AgBiMo<sub>4</sub>O<sub>14</sub> in I4 was studied in r2SCAN meta-GGA, where its m<sub>e</sub>* equals 4.10 m_0.
Within r2SCAN meta-GGA, ScRu2Al2 in P4/mbm is found to have a mean atomic volume of 15.1 Å³/atom.
Within r2SCAN meta-GGA, BaZnTi2O6 in C2/c is found to have a m<sub>e</sub>* of 4.50 m_0.
Within r2SCAN meta-GGA, ScRuCuGa in F-43m is found to have a Fermi-level density of states of 0.53 per eV per atom.
Within r2SCAN meta-GGA, Ho6Ni2Ga in Immm is found to have a mean atomic volume of 23.8 Å³/atom.
ScNbZn<sub>4</sub> in F-43m was studied in r2SCAN meta-GGA, where its nearest-neighbour spacing d(Zn–Zn) equals 2.54 angstrom, its shortest Nb–Zn bond length equals 3.00 angstrom and its shortest Sc–Zn bond length equals 3.00 angstrom.
Within r2SCAN meta-GGA, TaVO5 in P21/c is found to have a VB1–VB2 splitting of 0.00 eV.
MgCu<sub>5</sub>Al<sub>2</sub> in I4<sub>1</sub>/amd was studied in r2SCAN meta-GGA, where its L* value equals 77, its a* value equals -7, its colour coordinate b* equals -5 and its C*<sub>ab</sub> equals 8.
Sr<sub>2</sub>V(PO<sub>4</sub>)<sub>3</sub> in C2/c was studied in r2SCAN meta-GGA, where its absolute value of the nuclear quadrupole coupling constant of vanadium equals 5.13 MHz and its V NQR frequency ν<sub>NQR</sub> (highest line) equals 1.03 MHz.
Within r2SCAN+rVV10, C<sub>3</sub>H<sub>10</sub>ClN<sub>3</sub>S in P-1 is found to have a Pugh's ratio B/G of 2.25, a longitudinal sound velocity v<sub>L</sub> of 4.46 km s⁻¹, a transverse wave speed c<sub>T</sub> of 2.36 km s⁻¹, a v<sub>m</sub> of 2.63 km s⁻¹, a θ<sub>D</sub> of 368 K and a lower limit of lattice thermal conductivity of 1.1 W/(m K).
ordered Ba<sub>0.75</sub>Sr<sub>0.25</sub>Te in Cmmm was studied in r2SCAN shifted to the HSE06 gap + SOC, where its theoretical absorption edge offset above E<sub>g</sub> equals 0.42 eV, its absorption threshold for vertical transitions at α = 10 μm⁻¹ equals 2.99 eV, its α at 589 nm (direct transitions only) equals 0.022 per μm and its ideal PCE at 0.5 μm absorber thickness (direct transitions only) equals 11.4 %.
Within r2SCAN+rVV10, Co2SeS3 in P-3m1 is found to have an average Bader volume per Co atom of 9.2 Å³, an average Bader volume per Se atom of 20.0 Å³ and an average Bader volume per S atom of 18.4 Å³.
C<sub>22</sub>H<sub>22</sub>N<sub>2</sub>O<sub>6</sub> in P-1 was studied in r2SCAN+rVV10, where its V<sub>zz</sub>(N) equals -7.07 ×10²¹ V/m², its η of the EFG at N equals 0.35, its absolute value of the nuclear quadrupole coupling constant of nitrogen equals 3.49 MHz and its N NQR frequency ν<sub>NQR</sub> (highest line) equals 2.92 MHz.
YbPtAl in Pnma was studied in r2SCAN meta-GGA, where its stiffness matrix element C<sub>44</sub> equals 61.5 GPa, its stiffness matrix element C<sub>55</sub> equals 37.2 GPa and its stiffness matrix element C<sub>66</sub> equals 32.1 GPa.
Li<sub>2</sub>CoI<sub>4</sub> in I-42m was studied in r2SCAN+U+rVV10, where its E<sub>hull</sub> equals 12 meV/atom, its calculated density equals 4.02 g/cc and its ΔH<sub>f</sub> (incl. SOC) equals -0.871 eV atom⁻¹.
KGdMnTe<sub>3</sub> in Cmcm was studied in r2SCAN+rVV10, where its m<sub>e</sub>* equals 4.00 m_0.